Simulation summary

LaV3O9 (space group C2221) was studied in r²SCAN + SOC, where its hole-band spin splitting equals 0.00 meV and its conduction-band spin splitting equals 25 meV.
Zn2Ni (space group P4/mmm, no. 123) was studied in r²SCAN, where its Im ε_inter at ħω = 0.5 eV equals 23, its Im ε_inter at ħω = 0.75 eV equals 5.0, its Im ε_inter at ħω = 1 eV equals 3.1, its Im ε_inter at ħω = 1.25 eV equals 4.6, its Im ε_inter at ħω = 1.5 eV equals 9.3 and its Im ε_inter at ħω = 2 eV equals 9.3.
Within r²SCAN+rVV10, Pd3SrBa7 (space group Cm, no. 8) is found to have a volume per atom of 48 Å3/atom.
Within r²SCAN, Ni2P (space group Fm-3m) is found to have an average QTAIM atomic volume of Ni of 10.8 Å3 and an average QTAIM atomic volume of P of 13.5 Å3.
CeNi9Si4 (space group I4/mcm) was studied in r²SCAN, where its total magnetic moment per atom equals 0.0 μB per atom.
Within r²SCAN+rVV10, Bi2Y3Se (space group P-3m1, no. 164) is found to have a 4d orbital population per Y atom (occupied states) of 2.0, a 6s orbital population per Bi atom (occupied states) of 1.6, a mean energy of the filled bismuth 6s states measured from the Fermi level of -11.27 eV, a 6p orbital population per Bi atom (occupied states) of 3.9, a mean energy of the filled bismuth 6p states measured from the Fermi level of -2.71 eV and a 4p orbital population per Se atom (occupied states) of 4.6.
Within r²SCAN, Co9TbSi4 (space group I4/mcm, no. 140) is found to have a R at λ = 450 nm of 50 %, a R at λ = 550 nm of 53 %, a R at λ = 633 nm of 57 % and a R at λ = 650 nm of 58 %.
Within r²SCAN shifted to the HSE06 gap, PtFePbO6 (space group P-3, no. 147) is found to have a calculated offset of the absorption onset above the band gap of 0.41 eV, a direct optical absorption onset E_onset at 10 μm⁻¹ of 1.59 eV, a direct absorption coefficient at 589 nm of 46 per μm and a η_max of an ideal 0.5 μm thick solar cell (direct transitions only) of 20.5 %.
Within r²SCAN+rVV10, C12H12B2F4N4O (space group P2_1, no. 4) is found to have an effective mass of electrons of 11.00 m_0.
Zn8Ir4Sc (space group I4/mmm, no. 139) was studied in r²SCAN, where its position of the reflectivity dip equals 540 nm and its reflectance at the dip equals 36 %.
ThFr3F7 (space group Cm, no. 8) was studied in r²SCAN shifted to the HSE06 gap, where its static refractive index n(0) equals 1.50, its ion-clamped dielectric constant equals 2.25, its n(589 nm) equals 1.51, its long-wavelength Δn equals 0.008, its birefringence value (Δn) at λ = 589 nm equals 0.008 and its Abbe number Vd equals 78.
PuK3Br7 (space group Cm, no. 8) was studied in r²SCAN+rVV10 shifted to the HSE06 gap, where its refractive index at 589 nm in a direction 33° from the a axis equals 0.67, its refractive index at 589 nm at 47° to the c axis equals 1.69 and its RI at 589 nm (along b) equals 1.97.
ZnAuBa4 (space group P4/mmm, no. 123) was studied in r²SCAN+rVV10, where its lightness in the CIE L*a*b* color space equals 76, its CIELAB red-green coordinate a* equals 0.00, its b* equals 8 and its C* (CIELAB color) equals 8.
Within r²SCAN, FeGe3 (space group P-1, no. 2) is found to have a ρλ along the worst axis of 77.3 ×10⁻¹⁶ Ω m².
Ni14CrGe (space group P4/mmm, no. 123) was studied in r²SCAN, where its total magnetic moment per atom equals 0.3 μB per atom.
Within r²SCAN+U, KBaVF6 (space group P3m1) is found to have a depth of the other spin channel's band edge below the valence band maximum of 3.40 eV and an opposite-spin CBM relative to the overall CBM of 1.18 eV.
Within r²SCAN+U, Sc2MnO4 (space group Fd-3m, no. 227) is found to have an average Mn Bader charge of 1.51 e, an average Sc Bader charge of 2.07 e and an average O Bader charge of -1.41 e.
Within r²SCAN, Ga2CoFe (space group P4/mmm, no. 123) (remark: metallic, and in good metals electrons carry most of the heat) is found to have a K/G of 3.45, a P-wave velocity VP of 5.05 km s⁻¹, a vt of 2.31 km s⁻¹, a Debye sound velocity vD of 2.60 km s⁻¹, a Debye temperature (ΘD) of 338 K and a minimum lattice contribution to the thermal conductivity of 1.0 W/m·K.
Within r²SCAN, BiAu2Dy5 (space group I4/mcm, no. 140) is found to have a Dy–Au nearest-neighbor distance of 2.99 angstrom and a Dy–Bi nearest-neighbor distance of 3.26 angstrom.
Within r²SCAN, BaMgIn (space group C2/m) is found to have an E_form of -0.4 eV per atom.
Within r²SCAN+rVV10, HfTeS4 (space group C2/m, no. 12) is found to have a ∂Eg/∂p of -70.8 meV/GPa, a calculated dE_g/d ln V of 1.84 eV, a calculated aV (lowest direct gap) of 1.64 eV and a bulk modulus of 26.1 GPa.
Ta4ZnS8 (space group F-43m, no. 216) was studied in r²SCAN, where its E_form equals -1.2 eV per atom.
Within r²SCAN+rVV10, ordered SrTe0.25Se0.75 (space group P2/c, no. 13) is found to have a Sr–Se nearest-neighbor distance of 3.08 angstrom and a Sr–Te nearest-neighbor distance of 3.24 angstrom.
U3Ag2Se8 (space group P-1, no. 2) was studied in r²SCAN+rVV10, where its Ag–Se nearest-neighbor distance equals 2.61 angstrom and its U–Se nearest-neighbor distance equals 2.72 angstrom.